Simulation summary

formula	symmetry	functional	remark	result
platinum diboride	Pmmn, orthorhombic	DFT-r2SCAN	doubtful	density 12.02 g/cm³
ordered PbSe0.25S0.75	Pm-3m, cubic	DFT-PBEsol	-	density 7.869 g/cm³; mean distance to the nearest neighbour 2.981 Å; lattice constant a 5.961 Å; mean distance from Se to its 6 nearest neighbours 2.981 Å; mean distance from S to its 6 nearest neighbours 2.981 Å